{"compound": "intermetallic TiTa3Ru4", "space_group": "No. 47", "method": "DFT (r2SCAN)", "volume [Å³/atom]": 15.4}
{"compound": "ZrTaPd4", "space_group": "Cmmm", "method": "DFT (r2SCAN)", "volume [Å³/atom]": 16.4}
{"compound": "intermetallic Fe6Sn23", "space_group": "No. 225", "method": "DFT (r2SCAN)", "volume [Å³/atom]": 23.0}
{"compound": "intermetallic TiCoRuSn", "space_group": "No. 216", "method": "DFT (r2SCAN)", "volume [Å³/atom]": 14.8}
{"compound": "YPd2GaSi (yttrium palladium gallium silicide)", "space_group": "No. 129", "method": "DFT (r2SCAN)", "volume [Å³/atom]": 17.6}
{"compound": "intermetallic TmAuIn", "space_group": "No. 189", "method": "DFT (r2SCAN)", "volume [Å³/atom]": 22.0}
{"compound": "Sr4BiP2", "space_group": "I-42d", "method": "r²SCAN+rVV10", "volume [Å³/atom]": 30.9}
{"compound": "NiP2TeO9", "space_group": "Pnma", "method": "r²SCAN+U", "volume [Å³/atom]": 13.2}
{"compound": "InGa5I6 (indium gallium iodide)", "space_group": "No. 12", "method": "r²SCAN+rVV10", "volume [Å³/atom]": 35.3}
{"compound": "Fe2CoPt8", "space_group": "C2/m", "method": "DFT (r2SCAN)", "volume [Å³/atom]": 14.6}
{"compound": "H2Se (hydrogen selenide)", "space_group": "No. 57", "method": "r²SCAN+rVV10", "volume [Å³/atom]": 16.2}
{"compound": "MnFe3B4 (manganese iron boride)", "space_group": "No. 6", "method": "DFT (r2SCAN)", "volume [Å³/atom]": 8.2}